Calculated properties

* Na4OBrI (space group I4mm, tetragonal): GGA-PBEsol incompressibility 24 GPa
* ScGaCO (space group R-3m): GGA-PBEsol ΔHf -1.44 eV/atom
* SrCaNI (space group P6_3mc, hexagonal): r²SCAN theoretical Eg (direct) 2.597 eV
* zincblende magnesium sulphide: GGA-PBEsol orientationally averaged electronic relative permittivity εr,∞ 4.119, n∞ (orientational average) 2.029, extraordinary minus ordinary refractive index 0.000 [experiment: MgS (Fm-3m): refractive index 2.271 (at 589 nm, 298 K); MgS (rock salt, Fm-3m): electronic permittivity 5.1]